Calculated properties

Compound	Symmetry	System	Method	Workfunction [eV]
Co2PtNiAl4	P4/mmm	(110) surface, 6.0 Å film	DFT (PBEsol)	4.94
FeNi2Br6	C2/m	sheet, 1 layer	rev-vdW-DF2	5.51